With r²SCAN with HSE06 band edges, we obtain for the H_i defect in garnet-type Ca3In2Si3O12 (at the allowed chemical potentials that minimize its formation energy) a charge-state +1 formation energy (EF at the VB maximum) of -1.68 eV and a charge-state -1 formation energy (EF at the VB maximum) of 6.30 eV.
Calculations on the (10-12) surface of MgGa2 (P63/mmc) (ending in Ga over Ga and 2 Mg) with DFT-r2SCAN yield a surface energy of 0.8 J/m2.